DFT results

Pd(111) (clean surface), surface Pd atom (bonded to 9 Pd, and to C of the adsorbate; 0.1 Å above the adsorbate-free surface's top heavy atom; one of 2 alike) beside intact adsorbed aniline, surface concentration Γ = 0.95 nm⁻²; RPBE ΔSCF on r2SCAN+rVV10 geometries (remark: its lab check passed, but had no case like this); E_B(Pd 3d5/2) (E_F = 0, calibrated to one experimental line): 335.43 eV; E_B(Pd 3d5/2) − E_B(substrate Pd 3d5/2): 0.34 eV